[r²SCAN] Mo6Ni6C [Fd-3m]: G = 130 GPa, E-modulus = 339 GPa
[r²SCAN] Ca2RhO4 [Cmce] (remark: the magnetic order is undecided): highest magnetic moment on any atom = 0.52 μ_B, μ_0M_s = 0.13 T, unsigned degree of spin polarisation at EF = 100 %, energy advantage of parallel spin alignment over the best alternative arrangement = 1 meV per magnetic atom